Simulation summary

| formula | symmetry | system | method | remark | result |
|---|---|---|---|---|---|
| HgC12N6H8Br2 | P-1 | electrons | HSE06 + SOC | - | Seebeck coefficient S at T = 900 K and doping concentration 1e+18 cm⁻³ -722 μV/K; Seebeck coefficient S at T = 900 K and doping concentration 1e+19 cm⁻³ -523 μV/K; Seebeck coefficient S at T = 900 K and doping concentration 1e+20 cm⁻³ -324 μV/K; Seebeck coefficient S at T = 900 K and doping concentration 1e+21 cm⁻³ -119 μV/K |
| tetragonal LaYCu<sub>2</sub>O<sub>2</sub>Se<sub>2</sub> | #99 | - | r2SCAN + SOC | - | S (undoped, 900 K) -534 μV/K |
| Rb2WSe4 | Pnma | - | r2SCAN and r2SCAN+rVV10 | - | highest polar longitudinal optical phonon frequency 330 cm⁻¹ |
| KGd(CO3)F2 | Fddd | - | DFT (r2SCAN) | without LO-TO splitting | highest optical phonon frequency at Γ 1508 cm⁻¹ |
| BaAgZnF6 | C2 | - | r2SCAN and HSE06 | signs depend on the cell's orientation | piezoelectric matrix element e<sub>14</sub> (stress-charge form) -0.16 C/m²; piezoelectric matrix element e<sub>16</sub> (stress-charge form) 0.38 C/m²; piezoelectric matrix element e<sub>21</sub> (stress-charge form) 0.20 C/m²; piezoelectric matrix element e<sub>22</sub> (stress-charge form) 0.34 C/m²; piezoelectric matrix element e<sub>23</sub> (stress-charge form) 0.17 C/m²; piezoelectric matrix element e<sub>25</sub> (stress-charge form) 0.01 C/m² |
| CaPdF4 | I4/mcm | - | DFT (r2SCAN) | - | Ca RMS displacement per axis at 0 K 0.048 Å; Pd RMS displacement per axis at 0 K 0.035 Å; F RMS displacement per axis at 0 K 0.062 Å |
| Sc2WO6 | P42/mnm | - | DFT (r2SCAN) | - | Sc RMS displacement per axis at 0 K 0.042 Å; W RMS displacement per axis at 0 K 0.027 Å; O RMS displacement per axis at 0 K 0.055 Å |
| BaRh2Si9 | C2/c | electrons | HSE06 + SOC | - | Seebeck coefficient S at T = 300 K and doping concentration 1e+18 cm⁻³ -486 μV/K; Seebeck coefficient S at T = 300 K and doping concentration 1e+19 cm⁻³ -294 μV/K; Seebeck coefficient S at T = 300 K and doping concentration 1e+20 cm⁻³ -120 μV/K; Seebeck coefficient S at T = 300 K and doping concentration 1e+21 cm⁻³ -16 μV/K |
| RuSbO4 | P21/c | - | DFT (r2SCAN) | - | Ru RMS displacement per axis at 0 K 0.028 Å; Sb RMS displacement per axis at 0 K 0.027 Å; O RMS displacement per axis at 0 K 0.052 Å |
| KCd(NO2)3 | R3 | - | DFT (r2SCAN) | - | highest polar longitudinal optical phonon frequency 1396 cm⁻¹ |
| rhombohedral KCd<sub>4</sub>As<sub>3</sub> | #166 | - | r2SCAN+rVV10 | may be too low, without LO-TO splitting | frequency of the highest phonon mode 208 cm⁻¹ |
| orthorhombic BiCuSnS<sub>4</sub> | #74 | - | DFT (r2SCAN) | may be too low, without LO-TO splitting | frequency of the highest phonon mode 334 cm⁻¹ |
| CuMgO2 | Cmme | at 300 K | DFT (r2SCAN) | - | phonon thermal conductivity along the a axis 20 W m-1 K-1; lattice thermal conductivity along the b axis 20 W m-1 K-1; lattice part of the thermal conductivity along c 18 W m-1 K-1 |
| tetragonal praseodymium oxybromide (PrOBr) | #129 | temperature: 300 K | r2SCAN+rVV10 | - | median mean free path (MFP) of heat-conducting phonons 16 nm; median phonon group velocity (heat-carrying modes) 2.4 km s⁻¹; median lifetime of heat-carrying phonons 7.4 ps |
| monoclinic Cd<sub>3</sub>Se<sub>2</sub>S | #9 | - | r2SCAN+rVV10 | - | average on-site force constant of Cd 92 N/m; average on-site force constant of Se 121 N/m; average on-site force constant of S 124 N/m |
| monoclinic Cu<sub>2</sub>HgSnSe<sub>2</sub>S<sub>2</sub> | #5 | temperature: 300 K | DFT (r2SCAN) | - | phonon thermal conductivity along the a axis 1.6 W m-1 K-1; lattice thermal conductivity along the b axis 1.6 W m-1 K-1; lattice part of the thermal conductivity along c 1.9 W m-1 K-1 |
| BaSrO2 | R-3m | - | DFT (r2SCAN) | - | average Ba vibrational frequency ω<sub>av</sub> 100 cm⁻¹; average Sr vibrational frequency ω<sub>av</sub> 133 cm⁻¹; average O vibrational frequency ω<sub>av</sub> 262 cm⁻¹ |
| monoclinic NH<sub>4</sub>V(NH<sub>3</sub>)O(PO<sub>4</sub>) | #4 | - | r2SCAN+U+rVV10 | without LO-TO splitting | highest optical phonon frequency at Γ 3501 cm⁻¹ |
| vacancy-ordered double perovskite Cs2PtBr6 | Fm-3m | electrons | r2SCAN + SOC | - | Seebeck coefficient S at T = 900 K and doping concentration 1e+18 cm⁻³ -656 μV/K; Seebeck coefficient S at T = 900 K and doping concentration 1e+19 cm⁻³ -460 μV/K; Seebeck coefficient S at T = 900 K and doping concentration 1e+20 cm⁻³ -265 μV/K; Seebeck coefficient S at T = 900 K and doping concentration 1e+21 cm⁻³ -91 μV/K |
| tetragonal Ti<sub>3</sub>Ni<sub>4</sub>Sb<sub>4</sub> | #121 | temperature: 600 K | DFT (r2SCAN) | - | median mean free path (MFP) of heat-conducting phonons 54 nm; median phonon group velocity (heat-carrying modes) 2.9 km s⁻¹; median lifetime of heat-carrying phonons 18 ps |
| rhombohedral magnesium zirconate (MgZrO<sub>3</sub>) | #148 | - | DFT (r2SCAN) | - | isochoric specific heat capacity (298 K) 0.581 J g⁻¹ K⁻¹ |
| triclinic CeHf<sub>7</sub>O<sub>16</sub> | #2 | n-type carriers | r2SCAN + SOC | The electrons are so heavy that they may hop rather than move in bands, which the calculation assumes | Seebeck coefficient S at T = 300 K and doping concentration 1e+18 cm⁻³ -746 μV/K; Seebeck coefficient S at T = 300 K and doping concentration 1e+19 cm⁻³ -548 μV/K; Seebeck coefficient S at T = 300 K and doping concentration 1e+20 cm⁻³ -348 μV/K; Seebeck coefficient S at T = 300 K and doping concentration 1e+21 cm⁻³ -140 μV/K |
| tetragonal indium arsenate (InAsO<sub>4</sub>) | #141 | - | DFT (r2SCAN) | - | In c-axis RMS displacement at 298 K 0.065 Å; u<sub>rms</sub>,⊥c(In, 298 K) 0.070 Å; As c-axis RMS displacement at 298 K 0.054 Å; u<sub>rms</sub>,⊥c(As, 298 K) 0.069 Å; O c-axis RMS displacement at 298 K 0.079 Å; u<sub>rms</sub>,⊥c(O, 298 K) 0.102 Å |
| monoclinic NaGeO(AsO<sub>4</sub>) | #15 | temperature: 300 K | DFT (r2SCAN) | - | 50% thermal conductivity accumulation frequency at 100 nm grain size 92 cm⁻¹; 90% thermal conductivity accumulation frequency at 100 nm grain size 285 cm⁻¹ |